Calculated properties

Task: estimate the r2SCAN meta-GGA result for the (110) face of PdHg (P2₁3).
Answer: E_surf 0.92 J m-2

Task: estimate the r2SCAN meta-GGA result for a neutral Cu monovacancy in Cu₂MgGeSe₄ (I4̄2m).
Answer: change in total cell magnetization due to one vacancy 0.00 Bohr magnetons

Task: estimate the derived from a search for surface states (r2SCAN) result for zircon-type yttrium orthoarsenate (I4₁/amd).
Answer: semi-local surface gap normalised to the bulk value, E_g,surf/E_g,bulk 91 %

Q: What does r2SCAN+rVV10 give for In3AlO6 (Ia-3)?
A: The enthalpy of formation is -2.21 eV atom⁻¹.

Q: What does r2SCAN+rVV10 give for TlCaBr3 (Cmcm)?
A: The mean atomic volume is 31.7 A^3/atom.

Q: What does HSE06 hybrid DFT give for stannic carbonate (R3̄)?
A: The theoretical E_g^dir is 5.96 eV and the theoretical energy gap including spin-orbit interaction is 5.07 eV.

Task: estimate the the study of doping limits (r2SCAN, against HSE06's band edges) result for sodium zinc orthosilicate (Pc).
Answer: p-type pinning level E_pin − E_VBM 1.28 eV and n-type doping limit below the conduction band minimum 0.51 eV

Task: estimate the r2SCAN meta-GGA result for Y₂Zr₃Ge₄ (P2₁/c).
Answer: mean atomic volume 20.9 A^3/atom

Q: What does r2SCAN+rVV10 give for tetraarsenic triselenide (Pnma)?
A: The theoretical density is 4.49 g/cm^3, the energy above the convex hull of competing phases is 20 meV atom⁻¹ and the atomization energy per atom is 2.99 eV atom⁻¹.

Q: What does r2SCANh give for Al2GeTe (I-42d)?
A: The mean atomic volume is 26.6 A^3/atom.

Task: estimate the r2SCAN meta-GGA result for Rb₃W₂N₅ (I4₁).
Answer: ε_static (point-charge screening) 11.5

Q: What does r2SCAN+rVV10 give for U₈TiSb₈Te₇ (I4mm) (remark: the magnetic order is undecided)?
A: The total magnetic moment per atom is 1.13 μ_B/atom.